crystal & space group & case & theory & remark & enthalpy relative to the R-3m structure [meV/atom] \\
\hline
CuAu-ordered GaAlN2 & P-4m2 & at 12 GPa & WC & doubtful: it includes the strain energy of another functional's geometry & -138.1 \\